FeB-type hafnium monosilicide (space group Pnma, No. 62), dilute Na impurity / r2SCAN / heat of solution of sodium on the silicon sublattice 3.57 eV / solution energy of Na on the Si site at saturation 3.57 eV / relaxation volume of Na on the Si site 9.4 Å3